Crystal	Space group	System	Functional	Total energy per atom referenced to zero strain [meV per atom]	Mean in-plane stress σ∥ (positive = tensile) [GPa]
Fe2Co3Ni3	Pmmm, #47	(001) plane strained biaxially by +1.5%	CHGNet 0.3.0 (machine-learned potential)	1.319	1.148